harmonic transition-state theory on r²SCAN+rVV10//rev-vdW-DF2 predicts that the reaction Si2H6* → SiH3SiH2* + H* on Ru/Si-terminated CsCl-type RuSi(110) precovered with 7.2 Cl per nm² (0.97 nm² cell) (remark: the same calculation in rev-vdW-DF2 missed its lab check on clean surfaces' barriers; the surface itself rearranges; an adsorbate has partly split; the layer rearranges into a higher form than its reference, and a lower one may exist) has a log10 of the backward rate constant in s⁻¹ (300 °C, per site at unit coverages) of 8.5.